D022 TiAl<sub>3</sub> in I4/mmm, no. 139, uniaxial strain ∥ [110]: +2%, transverse dimensions constant
functional: DFT (PBEsol)
λ: 0.172
mean free path l<sub>e</sub> of conduction electrons at 300 K: 13.87 nm

rock-salt SnP in Fm-3m
functional: DFT (PBEsol)
λ: 0.452
mean free path l<sub>e</sub> of conduction electrons at 300 K: 12.99 nm

MgPd3 in Pm-3m, on the lattice of LaPd3
functional: DFT (PBEsol)
λ: 0.380
mean free path l<sub>e</sub> of conduction electrons at 300 K: 8.527 nm

rock-salt ZrC, shear strain of +1.12% between the [110] and [001] directions
functional: DFT (PBEsol)
λ: 0.173
mean free path l<sub>e</sub> of conduction electrons at 300 K: 22.01 nm

NaCl-type YS
functional: DFT (r2SCAN)
λ: 0.742
mean free path l<sub>e</sub> of conduction electrons at 300 K: 4.026 nm

AlB2-type VB2 in P6/mmm, +2.25% shear strain between [0001] and [11-20]
functional: DFT (PBEsol)
λ: 0.309
mean free path l<sub>e</sub> of conduction electrons at 300 K: 9.772 nm

B1 LuS
functional: DFT (r2SCAN)
λ: 0.898
mean free path l<sub>e</sub> of conduction electrons at 300 K: 3.519 nm

A15 Mo<sub>3</sub>Al, at the lattice parameters of Mo<sub>3</sub>Ga
functional: DFT (PBEsol)
λ: 0.290
mean free path l<sub>e</sub> of conduction electrons at 300 K: 8.170 nm

α-NbPd<sub>3</sub>, shear strain of +1.2% between the [001] and [110] directions
functional: DFT (PBEsol)
λ: 0.233
mean free path l<sub>e</sub> of conduction electrons at 300 K: 12.09 nm

Nb<sub>3</sub>Sb in Pm-3n, no. 223, at 6 GPa
functional: DFT (PBEsol)
λ: 0.295
mean free path l<sub>e</sub> of conduction electrons at 300 K: 6.748 nm
experiment: Nb3Sb (A15, Pm-3n) at ambient pressure: electron–phonon coupling constant = 0.3

fluorite-type VH<sub>2</sub>
functional: DFT (PBEsol)
λ: 0.308
mean free path l<sub>e</sub> of conduction electrons at 300 K: 6.001 nm

B1 LaTe, at 4.5 GPa
functional: DFT (PBEsol)
remark: doubtful
λ: 0.436